Simulation summary

According to SevenNet-0 (machine-learned potential), PrNiSi in P4/nmm has a lowest zone-center optical phonon frequency (negative if imaginary) of 43.69 1/cm.

At the HSE06 level, MgCdS2 in P4/mmm (on the lattice of MgCdSe2) shows a lowest zone-center optical phonon frequency (negative if imaginary) of -43.22 1/cm.

At the r2SCAN level, Hf3Si2 in P4/mbm (+1% biaxial strain in the (001) plane, other dimensions held) shows a lowest zone-center optical phonon frequency (negative if imaginary) of 98.02 1/cm.

According to HSE06, BaAg2Ge2 in I4/mmm has a lowest zone-center optical phonon frequency (negative if imaginary) of 53.55 1/cm.

According to HSE06, SrHfAu2 in P4/mmm (on the lattice of SrHfPd2) has a lowest zone-center optical phonon frequency (negative if imaginary) of 77.17 1/cm.

According to PBEsol, As2O3 (diarsenic trioxide) in Fdd2 has a lowest zone-center optical phonon frequency (negative if imaginary) of 39.72 1/cm, an average ε∞ of 3.442 and a polarization-averaged long-wavelength refractive index of 1.855. Measurements on As2O3 (claudetite) find a refractive index of 1.92 (at 589 nm, anisotropic crystal).

At the HSE06 level, Ni2AuGa in P4/mmm (+2.4% biaxial strain in the (001) plane, other dimensions held) shows a lowest zone-center optical phonon frequency (negative if imaginary) of 81.63 1/cm.

According to PBEsol, zincblende mercuric selenide (+2% biaxial strain in the (110) plane) has a lowest zone-center optical phonon frequency (negative if imaginary) of 115.3 1/cm.

According to MACE-MPA-0 (machine-learned potential), Ag3GeS4 in I-42m has a lowest zone-center optical phonon frequency (negative if imaginary) of 40.13 1/cm.

According to MACE-MPA-0 (machine-learned potential), ZrFe4Pd in F-43m has a lowest zone-center optical phonon frequency (negative if imaginary) of 123.5 1/cm.

At the SevenNet-0 (machine-learned potential) level, AuCuAl2Se4 in I-4 (+2.25% shear strain between [100] and [001]) shows a lowest zone-center optical phonon frequency (negative if imaginary) of 18.90 1/cm.

At the PBEsol level, ordered In0.5Al0.5Sb in R3m shows a lowest zone-center optical phonon frequency (negative if imaginary) of 28.52 1/cm.